r2SCAN gives orthorhombic Y$_6$AsS$_4$ (space group Cmcm) (remark: without LO-TO splitting) a top zone-centre optical mode of 324 1/cm. PET-OMat-S (machine-learned potential) predicts that tetragonal URuGa$_5$ (space group P4/mmm) (remark: not the ground state; without LO-TO splitting) has a top zone-centre optical mode of 251 1/cm.